Computed values

## Lu on the Hf sublattice at the 180° domain boundary on (010) in polar orthorhombic Hf0.5Zr0.5O2 (Pca2_1, No. 29), Pbca-like DW, reversed tetragonal mode, in-register polar layers, c-layered cations, q = -1, defect at nonpolar parent position (0, 0, 0), ADW = 53 Å² per defect
PBEsol on r2SCAN+rVV10 geometries results
remark: not checked against measurements; uncorrected for its images' field, which can attract the wall
energy of attraction between the defect and the domain wall (negative if they repel): 0.034 eV
absolute difference in defect energy between the two domains: 0.000 eV

## vacancy of O at the head-to-tail 90° domain wall on (011) in polar orthorhombic (Pca21) Hf0.5Zr0.5O2, a twin that exchanges b and c, by the operation (a,c,b), cations ordered in planes that alternate along a, charge 0, defect at (0.25, 0.75, 0.75) of the non-polar parent's cell, 3-fold O site, one defect per 75 Å² of wall
LDA on r2SCAN+rVV10 geometries results
remark: not checked against measurements; the wall slides freely from some places
energy of attraction between the defect and the domain wall (negative if they repel): 0.256 eV

## F on the N site at the 180° domain boundary on the (21-30) plane in wurtzite GaN, IDB* wall with one kink per 2.5 unit cells, moving by kink propagation, q = +2, wall area per defect 87 Å²
r2SCAN on r2SCAN+rVV10 geometries results
remark: not checked against measurements; uncorrected for its images' field, which can attract the wall
energy of attraction between the defect and the domain wall (negative if they repel): 0.348 eV
absolute difference in defect energy between the two domains: 0.000 eV

## B in place of Ga paired with Sc in place of Ga at the 180° domain wall on (21-30) in wurtzite GaN, an IDB* with a kink every 2½ cells, whose step moves those kinks, charge 0, defect at (0.333, 0.667, 0) and (-0.667, -0.333, 0) of the non-polar parent's cell, one defect per 87 Å² of wall
r2SCAN on r2SCAN+rVV10 geometries results
remark: not checked against measurements
energy of attraction between the defect and the domain wall (negative if they repel): 0.336 eV
absolute difference in defect energy between the two domains: 0.000 eV